Simulation summary

When Sb on the Ge site (Sb(Ge)) in rhombohedral Ge3SiO8 (R-3) (1 in every 6 substituted) is calculated with SCAN (remark: doubtful: it includes the strain energy of another functional's geometry), the substitution energy is 2.2 eV.
We ran PBE+D3(BJ) on the rhombohedral RbLuOS(11-20) surface (R3m) (thickness t = 3.7 Å) and found that its electron affinity is 2.0 eV.
When the NiAs-type PtPb(11-20) surface (thickness t = 8.6 Å) is calculated with SevenNet-l3i5 (machine-learned potential), the surface energy is 0.6 J/m².
We ran PBE+D3(BJ) on monoclinic YTaSe6 (Pm) and found that its volume is 23 Å³ per atom.
When a neutral vacant Te site (Va(Te)) (next to 3 Ge and 3 Sb) in a sheet of GeSb2SeTe3 (periodic cell with 28 atoms) is calculated with PBE (remark: doubtful), the electron affinity is 4.7 eV.
We ran PBEsol on the rhombohedral HgZnS2(11-20) surface (R3m) (thickness t = 7.9 Å) and found that its ionization potential is 5.9 eV.
When a sheet of WO2 (P63/mmc) (4 layers) is calculated with rev-vdW-DF2, the cleavage energy is 0.3 J/m².
When monoclinic AgPt3Au2 (C2) is calculated with r2SCAN, the density of states within about 0.2 eV of the Fermi level is 0.616 states/eV per atom.
When Zn on the Mg site (Zn(Mg)) in rhombohedral MgAg (R-3m) (x_Zn = 6.25%) is calculated with PBEsol, the density of states within about 0.4 eV of the Fermi level is 0.315 states/eV per atom.
When the monoclinic Al4PAsSb2(010) surface (Cm) (thickness t = 10.4 Å) is calculated with HSE06, the calculated smallest direct gap is 1.472 eV.
We ran MACE-MPA-0 (machine-learned potential) on triclinic ScInSiGeO7 (P1) and found that its formation energy is -2.5 eV per atom.
When the (11-20) surface of InGaPSb (P3m1) (8.4 Å film) is calculated with HSE06, the calculated smallest direct gap is 1.941 eV.
When the tetragonal Rb3BrI2(110) surface (P4/mmm) (thickness t = 6.0 Å) is calculated with HSE06@PBE, the ionization potential is 5.8 eV.
When cubic Hf4C3N (Pm-3m) is calculated with CHGNet 0.3.0 (machine-learned potential), the elastic Debye temperature is 381.2 K.
We ran PBE+D3(BJ) on orthorhombic In2PBr (Pmn21) (remark: doubtful: the k-points may have missed a band edge, or a crossing of bands) and found that its calculated smallest direct gap is 0.934 eV.
We ran MACE-MPA-0 (machine-learned potential) on trigonal Nb5SiC6 (P31m) and found that its formation energy is -0.2 eV per atom.
When the rutile ZnF2(001) surface (thickness t = 7.8 Å) is calculated with PBEsol, the electron affinity is 4.0 eV.
We ran PBEsol on the monoclinic TeSe(100) surface (C2) (thickness t = 16.5 Å) (remark: doubtful: it includes the strain energy of another functional's geometry) and found that its surface energy is 0.5 J/m².
When the rhombohedral ZnSnTe3(11-20) surface (R3m) (thickness t = 6.3 Å) is calculated with MACE-MPA-0 (machine-learned potential), the surface energy is 0.2 J/m².
We ran PET-OMAD-S (machine-learned potential) on the monoclinic NbSb2(110) surface (C2/m) (thickness t = 10.0 Å) and found that its surface energy is 1.1 J/m².
We ran PBE on Ga substituting for Ge (site 2 of 5) in Ge5Si5C2 (Pm) (1 in 20) (remark: doubtful: it includes the strain energy of another functional's geometry) and found that its substitution energy is 0.3 eV.
When cubic PdSbTe (P213) is calculated with PBE, the density of states within about 0.4 eV of the Fermi level is 0.450 states/eV per atom.
When the (10-10) surface of wurtzite HgS (P63mc) (7.2 Å film) is calculated with PBEsol, the ionization potential is 5.5 eV. When HgS (phase not stated) is measured, the ionisation energy is 5.9 eV (photoelectric threshold).
When rhombohedral Mg2Cd4Zn4TeS9 (R3m) (well-separated dopants) is calculated with PBE (remark: doubtful: the cells may differ in a second way, such as a distortion that only some of them made, so their differences needn't come from the stated change), the interaction energy of the pair (negative for attraction) is -0.470 eV.
When trigonal Bi4SeS (P-3m1) is calculated with PBE+D3, the density of states within about 0.4 eV of the Fermi level is 0.418 states/eV per atom.
When a neutral Hg vacancy in Ba2HgZnO4 (P4/mmm) (under +2% of biaxial strain in the (001) plane (on the ordered crystal's own axes), 32-atom cell, from the pure elements) is calculated with PBEsol (remark: doubtful: it includes the strain energy of another functional's geometry), the formation energy is 1.5 eV.
We ran PBEsol on the (100) surface of TiMoGe2Si2 (C2) (6.3 Å film) and found that its work function is 4.4 eV.
When Sb on the Sn site (Sb(Sn)) in monoclinic ZrSnSe4 (P2/m) (at -3% equibiaxial strain parallel to the (100) plane ({0001} in the hexagonal setting), 1 of every 4 replaced) is calculated with optB88-vdW (remark: doubtful: it includes the strain energy of another functional's geometry), the substitution energy is 0.4 eV.
When the (10-10) surface of ZrSiC2 (P63mc) (8.5 Å film) is calculated with PBEsol, the ionization potential is 3.2 eV.
We ran GFN1-xTB (tight binding) on trigonal B6N3As2P (P31m) and found that its longitudinal speed of sound in a polycrystal is 9.828 km/s, its transverse speed of sound in a polycrystal is 5.777 km/s and its elastic Debye temperature is 900.3 K.
When the (100) surface of ZrTi2N3 (C2/m) (6.5 Å film) is calculated with LDA, the work function is 2.9 eV.
When a neutral vacant Cu site (Va(Cu)) in rhombohedral Pt3CuAl4 (R3) (32-atom cell, μi = μi(pure element)) is calculated with AM05 (remark: doubtful: it includes the strain energy of another functional's geometry), the formation energy is 0.5 eV.